## Bi8Te3 (R-3m), (10-11) surface, ending in Te over Bi, Bi and Bi
r2SCAN+rVV10 results
workfunction: 4.34 eV

## Hf0.25Zr0.75Se3 (P21/m), random alloy
r2SCAN+rVV10 results
average Hf–Se bond length: 2.76 Å
average Zr–Se bond length: 2.78 Å